r2SCAN run on PtIn₅ (space group I4/mcm) finished: average QTAIM atomic volume of Pt = 24.0 Å^3, average QTAIM atomic volume of In = 23.0 Å^3
r2SCAN run on InGeIrO₆ (space group P3̄1c) finished: Vzz(In) = -2.25 ×10²¹ V/m², EFG asymmetry (In) = 0.00, In NQCC (absolute value) = 42.1 MHz, highest zero-field quadrupole resonance frequency of the In nuclei = 7.01 MHz, Vzz(Ge) = 2.29 ×10²¹ V/m², EFG asymmetry (Ge) = 0.00
r²SCAN+U shifted to the HSE06 gap run on Li5Mn3Fe2O10 (space group P-1) finished: refractive index extrapolated to infinite wavelength = 2.17, clamped-ion dielectric permittivity ε(∞) = 4.71, optical constant n at 589 nm = 2.31, optical birefringence (λ → ∞) = 0.084, birefringence Δn at 589 nm = 0.216, Abbe number = 8.1
r²SCAN+rVV10 shifted to the HSE06 gap run on C₁₆H₉ClF₃N₃O₂ (space group Pc) finished: refractive index extrapolated to infinite wavelength = 1.77, clamped-ion dielectric permittivity ε(∞) = 3.13, optical constant n at 589 nm = 1.82, optical birefringence (λ → ∞) = 0.154, birefringence Δn at 589 nm = 0.175, Abbe number = 19
r²SCAN+rVV10 run on YTe₂Se (space group Cmcm) finished: stiffness coefficient c11 = 115 GPa, stiffness coefficient c12 = 10.1 GPa, stiffness coefficient c13 = 79.7 GPa, stiffness coefficient c22 = 66.9 GPa, stiffness coefficient c23 = 8.7 GPa, stiffness coefficient c33 = 119 GPa
r²SCAN+rVV10 run on Fr₂NpBr₆ (space group Fm3̄m) finished: electron band mass = 8.30 mₑ
r2SCAN run on Ag₃Ni₂O₄ (space group P6₃/mmc) finished: imaginary part of the dielectric constant due to interband transitions at 3 eV = 6.9, imaginary part of the dielectric constant due to interband transitions at 5 eV = 5.0
r²SCAN+rVV10 run on C14H13NO4S (space group P-1) finished: average volume per atom = 10 Å³ per atom
r²SCAN+rVV10 run on Rb₂LiAlBr₆ (space group P3̄m1) finished: density-of-states mass of conduction electrons = 0.58 mₑ, NC (300 K) = 1.1e+19 cm⁻³, energy distance from the lowest conduction band to the next = 1.78 eV, hole eff. mass = 1.4 mₑ, effective hole mass for density of states calculations = 1.4 mₑ, effective density of states at the valence band edge at 300 K = 4e+19 cm⁻³
r²SCAN+rVV10 run on Y₄SnGeTe₂ (space group I4̄m2) finished: small-sphere absorption in water over the 400–700 nm range = 15 μm²/μm³, small-sphere absorption in water over the 700–1350 nm range = 6.1 μm²/μm³
r²SCAN+rVV10 run on Cd4TeSe3 (space group R3m) finished: shear modulus μ = 14.2 GPa, Young's modulus (Y) = 38.9 GPa, Poisson ratio (ν) = 0.37, mass density = 5.66 g/cm3, B = 50.5 GPa, elastic anisotropy index Aᵁ = 1.3
r2SCAN run on Nb5PdPt4 (space group P4/mmm) finished: imaginary part of the dielectric constant due to interband transitions at 0.5 eV = 40, imaginary part of the dielectric constant due to interband transitions at 0.75 eV = 31, imaginary part of the dielectric constant due to interband transitions at 1 eV = 31, imaginary part of the dielectric constant due to interband transitions at 1.25 eV = 37, imaginary part of the dielectric constant due to interband transitions at 1.5 eV = 41, imaginary part of the dielectric constant due to interband transitions at 2 eV = 31